Task: estimate the LDA result for rock-salt ZnO with 4 Be for Zn in 16 formula units (one quasi-random cell, stress-free, space group P1, pseudocubic axes a ≤ b ≤ c) (remark: not checked against measurements; the rock-salt cell is probably only metastable; the rock-salt cell is far from its ideal form; functionals give different forms of the rock-salt cell; includes local shifts around the defects).
Answer: mean polar off-centring of zinc along the a axis 0.012 Å, mean Zn polar displacement ⟨ub⟩ 0.071 Å, average polar displacement of Zn along c 0.304 Å and ionic dipole moment per unit volume from formal charges 35.5 μC/cm²